- a Si dangling bond (backed by three Si) near the interface of SiO2 on Si0.75Ge0.25(001) strained to Si, 0.8 Å into the Si0.75Ge0.25 from interface 2, total charge 0, reaction: Si• + NH3 → Si-NH2 + H: r²SCAN+rVV10 (remark: one path at one site in one model; the bonds that change differ from those named; the released atom ends up bonded, not free; the products have a lower arrangement; not checked against measurements) final-state energy relative to the isolated neutral dangling bond and gas-phase NH3 0.17 eV